{"formula": "trigonal Na2ThF6(10-10)", "sg": "P321", "case": "5.2 Å film", "xc": "HISS", "computed band gap E_g [eV]": 9.08}